Simulation summary

| compound | symmetry | case | method | remark | highest optical phonon frequency at Γ [cm⁻¹] |
|---|---|---|---|---|---|
| BaMgYTaO$_{6}$ | F$\bar{4}$3m, #216 | - | DFT (PBEsol) | without LO-TO splitting | 844 |
| CdGeI$_{4}$ | C2/m, #12 | - | rev-vdW-DF2 | without LO-TO splitting | 158 |
| Rh2In2Sn | P-3m1 | - | PET-OMAD-S (machine-learned potential) | without LO-TO splitting | 194 |
| strontium palladium tin phosphide SrPd$_{2}$SnP | I4mm, #107 | - | SevenNet-l3i5 (machine-learned potential) | without LO-TO splitting | 251 |
| CsClF | I4/mmm, #139 | - | BEEF-vdW | without LO-TO splitting | 380 |
| SnSi$_{2}$O$_{6}$ | C2, #5 | at the lattice parameters of Si$_{2}$GeO$_{6}$ | DFT (PBEsol) | without LO-TO splitting | 1050 |
| C$_{14}$H$_{9}$I | Pnma, #62 | - | r2SCAN+D3(BJ) | without LO-TO splitting | 3195 |
| MgSc2Fe | P4/mmm | +2% biaxial strain in the (001) plane | HSE12 | without LO-TO splitting | 296 |
| Co$_{2}$NiCu$_{2}$ intermetallic | R$\bar{3}$m, #166 | - | EAM (force field) | without LO-TO splitting | 300 |
| cadmium chromium tin oxide CdCr$_{2}$SnO$_{6}$ | R3, #146 | - | SevenNet-0 (machine-learned potential) | without LO-TO splitting | 604 |
| hafnium tungsten vanadium silicide HfWV$_{2}$Si$_{4}$ | Pmm2, #25 | - | HSE06 hybrid DFT | without LO-TO splitting | 436 |
| palladium nickel silicide PdNi$_{3}$Si$_{2}$ | P$\bar{6}$m2, #187 | - | PET-OMat-S (machine-learned potential) | without LO-TO splitting | 395 |
| V2ReAl | P42/mmc | - | PET-OMat-S (machine-learned potential) | without LO-TO splitting | 384 |
| Cd2Pd6B | Fm-3m | - | DFT (PBEsol) | without LO-TO splitting | 568 |
| hafnium iron gold silicide HfFeAuSi$_{2}$ | I$\bar{4}$m2, #119 | - | PET-OMat-S (machine-learned potential) | without LO-TO splitting | 525 |
| niobium phosphide Nb$_{3}$P$_{4}$ | Immm, #71 | - | DFT (PBEsol) | without LO-TO splitting | 686 |